Simulation summary

- hexagonal La2O3: DFT-r2SCAN (remark: doubtful) hole conductivity effective mass (directional harmonic mean) 1.968 m0
- delafossite AgAlO2 (space group R-3m): DFT-PBEsol (remark: doubtful) hole conductivity effective mass (directional harmonic mean) 1.105 m0
- ordered In0.5Ga0.5P (space group P-421m), 2:2 superlattice: SCAN+rVV10 hole conductivity effective mass (directional harmonic mean) 0.267 m0
- CsKAu2Cl8 (space group C2), 1:1 superlattice: LAK hole conductivity effective mass (directional harmonic mean) 4.878 m0
- AgAuSnO2 (space group C2/c): DFT-r2SCAN (remark: doubtful) hole conductivity effective mass (directional harmonic mean) 0.461 m0
- CdCN2 (space group R-3m): DFT-r2SCAN (remark: doubtful) hole conductivity effective mass (directional harmonic mean) 0.844 m0
- hexagonal Lu2O3: DFT-HSE06 hole conductivity effective mass (directional harmonic mean) 0.817 m0
- CsRbH2Te2 (space group P21/m), 2:2 superlattice: r2SCAN+D3(BJ)-ATM hole conductivity effective mass (directional harmonic mean) 0.806 m0
- Al2SeSBrCl (space group Pm), 2:2 superlattice: r2SCAN+D3(BJ) (remark: doubtful: two programs disagree under rev-vdW-DF2) hole conductivity effective mass (directional harmonic mean) 1.157 m0
- Ga2Se2Te (space group I41md): DFT-PBEsol hole conductivity effective mass (directional harmonic mean) 0.371 m0, optical transition energy (median) 4.516 eV
- Ag2AlGaO4 (space group R-3m), 2:2 superlattice: r2SCAN+D3(BJ) (remark: doubtful) hole conductivity effective mass (directional harmonic mean) 0.828 m0
- LaAlTeSe (space group Pm), 1:1 superlattice: DFT-r2SCAN hole conductivity effective mass (directional harmonic mean) 0.276 m0, isotropic shear modulus μ (Hill approximation) 30.50 GPa, Hill Young's modulus EH 76.65 GPa, ν (Hill average) 0.257, polycrystalline P-wave velocity 4.097 km/s, transverse wave speed cT in a polycrystalline solid 2.344 km/s
- Rb2InGaAs2H2 (space group P3m1), 1:1 superlattice: MS0 hole conductivity effective mass (directional harmonic mean) 0.203 m0
- ScSF (space group P4/nmm): DFT-HSE06 hole conductivity effective mass (directional harmonic mean) 0.494 m0
- Ba2GaNbO6 (space group Fm-3m): DFT-r2SCAN (remark: doubtful) hole conductivity effective mass (directional harmonic mean) 1.318 m0
- Cu2CdGeSe2S2 (space group P-42m), 2:2 superlattice: HLE17 hole conductivity effective mass (directional harmonic mean) 0.442 m0
- wurtzite MgSe: GLLB-SC hole conductivity effective mass (directional harmonic mean) 0.693 m0
- HfZrO4 (space group P21), 4 + 4 superlattice: DFT-r2SCAN (remark: doubtful) hole conductivity effective mass (directional harmonic mean) 2.973 m0
- Li2Nb2FeRuPb2 (space group P-4m2), 2:2 superlattice: BEEF-vdW hole conductivity effective mass (directional harmonic mean) 0.826 m0
- Cs2MnCdBr6 (space group P-6m2), 2:2 superlattice: DFT-r2SCAN (remark: not the ground state; doubtful) hole conductivity effective mass (directional harmonic mean) 1.704 m0
- ScAlTe3 (space group Imm2), 1:1 superlattice: DFT-HSE06 (remark: doubtful) hole conductivity effective mass (directional harmonic mean) 1.137 m0
- LaLuO3 (space group P2/m), 1:1 superlattice: DFT-HSE06 hole conductivity effective mass (directional harmonic mean) 1.682 m0
- Sc3InS6 (space group R3): DFT-PBEsol hole conductivity effective mass (directional harmonic mean) 0.464 m0
- Zn4SSeTe2 (space group I-4): DFT-r2SCAN hole conductivity effective mass (directional harmonic mean) 0.323 m0
- InBAl4P2Sb4 (space group Pmm2), 1:1 superlattice: mTASK (remark: doubtful: the gap is so narrow that the bands may be inverted) hole conductivity effective mass (directional harmonic mean) 0.302 m0
- CsLaCdS3 (space group Cmcm): DFT (LDA) (remark: doubtful) hole conductivity effective mass (directional harmonic mean) 0.866 m0
- YLuH2ClI3 (space group P3m1), 2:2 superlattice: optB88-vdW hole conductivity effective mass (directional harmonic mean) 1.428 m0
- InAl2GaAsPSb2 (space group P1), 2:2 superlattice: DFT-PBEsol hole conductivity effective mass (directional harmonic mean) 0.141 m0
- Cu2InAlS2Te2 (space group P1): DFT-r2SCAN hole conductivity effective mass (directional harmonic mean) 0.376 m0
- Y2CS (space group R3m): DFT-r2SCAN hole conductivity effective mass (directional harmonic mean) 0.444 m0
- Rb2MnBr2Cl2 (space group I4/mmm), 1:1 superlattice: DFT-PBEsol (remark: not the ground state) hole conductivity effective mass (directional harmonic mean) 0.576 m0, largest atomic spin magnetic moment 4.420 μ_B, E_MAE (easy axis > 0) -0.069 meV atom⁻¹, E_MCA/V (easy axis positive) -0.366 MJ/m³, orbital magnetic moment of the most magnetic element 0.000 μ_B, isotropic shear modulus μ (Hill approximation) 9.14 GPa
- Sr2Y2Cu2SeSTe4 (space group Amm2): DFT-PBEsol hole conductivity effective mass (directional harmonic mean) 0.310 m0